1. NiSiO3 [R3c]: DFT-r2SCAN (remark: doubtful) electron effective mass m* 5.02 m0
2. Al2GaP3 [I-4m2], (001) plane strained biaxially by -2%: DFT-PBEsol strain-induced change in total energy 7.058 meV atom⁻¹, mean in-plane stress σ∥ (positive = tensile) -2.791 GPa